Simulation summary

We ran optB88-vdW on Cs4TlI3Cl2 (space group P1) (remark: doubtful: it includes the strain energy of another functional's geometry) and found that its mixing energy relative to Cs4TlCl5 and Cs4TlI5 in the I4 structure is 17.27 meV per atom.